DFT results

Within r2SCAN+rVV10, barium indium tantalate [Fm-3m, no. 225] is found to have an E_f of -3.05 eV per atom.